Computed values

compound, space group, case, method, remark, energy of substitution [eV]
Sn2TiZrSe8, P3m1, "bismuth atom occupying a tin lattice site (BiSn) (site 2 of 2), 1 in 6", LDA, doubtful: it includes the strain energy of another functional's geometry, 0.97
ZrBaAs2O8, C2/m, "germanium atom occupying an arsenic lattice site (GeAs), 1 in 8", r2SCAN, doubtful: two programs disagree under PBEsol, 1.21
CrB-type ZrSi, -, "titanium atom occupying a zirconium lattice site (TiZr), 1 in 12", PBEsol, -, 0.59
Cd2SnO4, Pbam, "Ir substituting for Cd, 1 in 8", r2SCAN, -, 4.07
Cu3AsS4, P-43m, "fluorine atom occupying a sulfur lattice site (FS), 1 in 16", HSE06, -, -1.85
Co6SiGe2, P-62m, "arsenic atom occupying a germanium lattice site (AsGe), 1 in 6", PET-OMat-S (machine-learned potential), -, 0.14
GeBi4STe6, P-3m1, "selenium atom occupying a tellurium lattice site (SeTe) (site 3 of 3), 1 in 18", HSE06, doubtful: it includes the strain energy of another functional's geometry, -0.17
TiTa6W, Pm-3, "Zr substituting for W, 1 in 4", r2SCAN+SOC, -, 0.65